First-principles data

melt-quenched amorphous InGaZnO₄ (quench rate 3 K/ps), O atom (bonded to 1 In and 2 Ga at 1.84 to 2.15 Å), pristine structure from quench run 2
functional: HSE06 on r2SCAN geometries
remark: such values missed their lab check; a learned potential made the glass
¹⁷O QCC (C_Q): 5.31 MHz